At the r²SCAN+U+rVV10 shifted to the HSE06 gap level, MnGeO2Br in P2_1/m shows a n (λ = 589 nm, E at 36° to c) of 2.72, a refractive index along the b axis at 589 nm of 1.21 and a refractive index at 589 nm for light polarized at 51° to a of 2.15.
According to r²SCAN shifted to the HSE06 gap, Ba3Sn2 in P4_32_12 has a n⊥c (λ = 589 nm) of 3.57 and a RI at 589 nm (along c) of 3.13.